Computed values

At the LDA level, W3MoO12 (Cmmm) (+2.25% shear strain between [001] and [100]) shows an average nearest-neighbor distance of 1.891 Å, a distance from tungsten to the closest atom in its first coordination shell of 1.892 Å and a maximum distance from W to its first-shell neighbors of 1.901 Å.
At the PBE level, BaCClNS (P2_1/m) (ε = +3% along [010], all other strain components zero) shows an average nearest-neighbor distance of 2.028 Å, a distance from barium to the closest atom in its first coordination shell of 2.914 Å and a maximum distance from Ba to its first-shell neighbors of 3.698 Å.
At the PBEsol level, LuO3Sc (P3m1) (in the unit cell of LaScO3) shows an average nearest-neighbor distance of 2.188 Å and an average distance from the Lu site to its 6 nearest neighbors of 2.349 Å.
At the PBE level, MgO2Zn (P-4m2) (+1.5% [100]/[001] shear strain) shows an average nearest-neighbor distance of 1.989 Å, a distance from magnesium to the closest atom in its first coordination shell of 1.981 Å and a maximum distance from Mg to its first-shell neighbors of 1.988 Å.
According to PBE, WMoN2 (P-6m2) (+5.4% shear strain between [11-20] and [0001]) has an average nearest-neighbor distance of 2.132 Å, a distance from tungsten to the closest atom in its first coordination shell of 2.130 Å and a maximum distance from W to its first-shell neighbors of 2.255 Å.
At the r2SCAN level, Ru2Ge3 (P-4c2) (+1.5% biaxial strain in the (001) plane, other dimensions held) shows an average nearest-neighbor distance of 2.438 Å, a distance from ruthenium to the closest atom in its first coordination shell of 2.412 Å and a maximum distance from Ru to its first-shell neighbors of 2.728 Å.
According to PBEsol, RhRu (Cmmm) (in the unit cell of RuAg) has an average nearest-neighbor distance of 2.667 Å and an average distance from the Rh site to its 10 nearest neighbors of 2.727 Å.
According to PBE, AlCuNi (Cm) (ε = +2.4% along [001], all other strain components zero) has an average nearest-neighbor distance of 2.497 Å, a distance from nickel to the closest atom in its first coordination shell of 2.457 Å and a maximum distance from Ni to its first-shell neighbors of 2.730 Å.
According to PBEsol, Cd3PbS3Se (P3m1) (in the unit cell of Cd3HgS3Se) has an average nearest-neighbor distance of 2.515 Å and an average distance from the Pb site to its 4 nearest neighbors of 2.763 Å.
According to PBE+D3(BJ), Se6Sn2V (P-3m1) (+2.25% [11-20]/[0001] shear strain) has an average nearest-neighbor distance of 2.649 Å, a distance from tin to the closest atom in its first coordination shell of 2.696 Å and a maximum distance from Sn to its first-shell neighbors of 2.710 Å.
At the r2SCAN level, Ag2CuIn (P3m1) (+2.25% [11-20]/[0001] shear strain) shows an average nearest-neighbor distance of 2.725 Å, a distance from indium to the closest atom in its first coordination shell of 2.732 Å and a maximum distance from In to its first-shell neighbors of 3.044 Å.
At the PBE+D3(BJ) level, TiSn3S5Se3 (P3m1) (-2.4% uniaxial strain along [1-100]) (remark: doubtful: the cells may differ in a second way, such as a distortion that only some of them made, so their differences needn't come from the stated change) shows an average nearest-neighbor distance of 2.548 Å.